Computed values

Q: What does HSE06 hybrid DFT give for holes in thulium cadmium germanide (Tm2CdGe2) in P4/mbm?
A: The Seebeck coefficient at 900 K (doping 1e+18 per cm³) is 6 μV/K, the Seebeck coefficient at 900 K (doping 1e+19 per cm³) is 6 μV/K, the Seebeck coefficient at 900 K (doping 1e+20 per cm³) is 6 μV/K and the Seebeck coefficient at 900 K (doping 1e+21 per cm³) is 7 μV/K.

Q: What does r2SCAN meta-GGA give for X2-Sc2SiO5?
A: The mean phonon frequency (Sc) is 276 cm-1, the mean phonon frequency (Si) is 597 cm-1 and the mean phonon frequency (O) is 478 cm-1.

Task: estimate the PBEsol + spin-orbit coupling result for hafnium tantalum carbide (HfTa2C3) in Immm.
Answer: phonon energy below which half of the resistivity at 77 K lies 15 meV

Task: estimate the r2SCAN meta-GGA result for Al2Ca4Si2O11 in C2 (calculated at 600 K).
Answer: frequency below which heat is carried in 100 nm grains (50%) 110 cm-1 and frequency below which heat is carried in 100 nm grains (90%) 521 cm-1